{"formula": "CCHCHCHCHCC* + O* → CCHCHCCHCC* + OH* step on the (110) surface of Mo", "xc": "optB88-vdW//rev-vdW-DF2", "remark": "not checked against measurements", "ΔE_rxn (species adsorbed separately) [eV]": 0.84}
{"formula": "gaseous TaHCl⁻", "case": "triplet, anion of: chlorohydridotantalum", "xc": "PBE0-D3(BJ)//ωB97X-D3(BJ)", "remark": "the singlet is spin-contaminated, so the true gap is probably about twice this; a ground state's spin is unsure", "Eel(S = 0) − Eel(S = 1) [eV]": 0.23}
{"formula": "ordered InAs0.25P0.75", "sg": "P-43m", "case": "Cl_{P}, ordered structure, atoms exchanged with the bulk elements", "xc": "hybrid DFT (HSE06)", "remark": "not checked against measurements", "defect formation energy E^f for a mid-gap Fermi level [eV]": -0.33, "most stable charge state with the Fermi level at midgap [e]": 2, "E_f(q = +2, EF = E_VBM) [eV]": -1.48, "E_f(q = 0, EF = E_VBM) [eV]": 0.66}
{"formula": "octafluorocyclobutane adsorbed on amorphous SiO2 with 4.1 Si-CH3 per nm²", "case": "non-dissociative adsorption, θ = 0.69 nm⁻²", "xc": "HSE06-D3//r²SCAN+rVV10", "remark": "not checked against measurements; one small patch, and a learned potential made the glass", "E_slab+ads − E_slab − E_ads,free [eV]": -0.28}
{"formula": "gas-phase insertion Pt(CH3)3Cp + SiH2 → Pt(SiH2CH3)(CH3)2Cp", "xc": "r²SCAN-D4//ωB97X-D3(BJ)", "remark": "the same calculation in ωB97M-V missed its lab check on activation energies", "activation enthalpy at 298 K relative to the separated reactants on the singlet surface [kJ mol⁻¹]": -29.9}
{"formula": "4H-SiC", "sg": "P63mc", "case": "vacancy of Si, in its lowest form at each charge", "xc": "DD-r²SCAN", "remark": "not checked against measurements", "trace of the relaxation volume tensor for q = -1, EF at the VBM [Å^3]": 2.5, "relaxation volume for q = -1, EF at the CBM [Å^3]": 2.0, "dΔE_f/dε for (001) in-plane biaxial strain (positive in tension), q = -1, εF = 0 at the VBM [meV/%]": -35, "dE^f/dε under [100] uniaxial tension, charge state -1, EF = EV [meV/%]": -14}
{"formula": "YAuGe", "sg": "P63mc", "case": "r2SCAN-relaxed structure", "xc": "r²SCAN + Boltzmann transport with a constant mean free path", "remark": "this method missed its lab check; the mean Hall coefficient's sign depends on the scattering that is assumed; the bands' parts of the mean Hall coefficient nearly cancel, so unequal scattering could change even its sign; so anisotropic that a polycrystal's value can lie far from the mean", "low-field Hall coefficient R0 for H ∥ a at T = 295 K [×10⁻¹⁰ m³/C]": -52.0, "295 K low-field ordinary Hall coefficient (B along c, electrons negative, holes positive) [×10⁻¹⁰ m³/C]": -6.07, "ordinary Hall effect (OHE) coefficient averaged over orientations at 295 K (weak field, negative for electrons) [×10⁻¹⁰ m³/C]": -36.7}
{"formula": "a-In–Ga–Zn–O with cation ratio In:Ga:Zn = 1:1:4", "case": "O atom (neighbours Ga at 1.86 Å (which has 4 O), Ga at 1.91 Å (4 O), Zn at 2.06 Å (4 O)), melt-quench model no. 3, without defects", "xc": "LAK ΔSCF on r²SCAN geometries", "remark": "not checked against measurements; a learned potential made the glass", "O 1s core-level binding energy shift relative to the O average in the defect-free film [eV]": 0.25}
{"formula": "YCo2B2", "sg": "I4/mmm", "case": "(110) single crystal, transport along [1-10], fully diffuse surface scattering (p = 0)", "xc": "r²SCAN + a Boltzmann size-effect model", "remark": "not checked against measurements; its bulk resistivity comes from a calculation that missed its lab check", "electrical resistivity as a 5 nm thin film at 295 K [μΩ cm]": 37.0, "electrical resistivity as a 10 nm thin film at 295 K [μΩ cm]": 25.6, "electrical resistivity as a 20 nm thin film at 295 K [μΩ cm]": 19.6}
{"formula": "short-circuited Ti(0001)/ZrO2(111)/Ti(0001) capacitor with a polar Pca2_1 film", "case": "6 cation planes thick, hcp Ti strained to fit the film, single domain, polarization counted from cubic fluorite", "xc": "r²SCAN+rVV10", "remark": "not checked against measurements", "minimum in-plane principal strain applied to the electrode to match the film (positive for tension) [%]": -7.4, "major principal strain imposed on the electrode to fit the film (positive in tension) [%]": -5.0}
{"formula": "IGZO", "sg": "P2/m", "case": "H_{i}–V_{O} complex, Ga and Zn ordered in rows, charge +1, on the O site with 2 Ga at 1.88 to 2.15 Å and 2 Zn at 1.97 Å, atom: Zn with 4 O at 1.96 to 2.20 Å, 2.0 Å from the defect", "xc": "r²SCAN ΔSCF", "remark": "such values missed their lab check, which had only other elements", "Zn 2p core-electron binding energy shift (ΔCEBE) relative to the pristine lattice [eV]": 0.86, "initial-state contribution to the Zn 2p core-level shift relative to the perfect crystal [eV]": 1.13, "ΔEB(Zn 2p) due to final-state effects (vs. the pristine host) [eV]": -0.27}
{"formula": "β-tungsten diphosphide", "case": "r2SCAN cell and atomic positions, with b > c > a", "xc": "LAK", "G/A (ballistic) across (111) [×10¹⁵ S/m²]": 0.186}